cubic KSbF6: theory against experiment

Density. Calculations give 3.63 g/cm³ with r2SCAN+rVV10 and 3.49 g/cm³ with DFT-r2SCAN. In the lab it is 3.457 g/cm³ (cubic).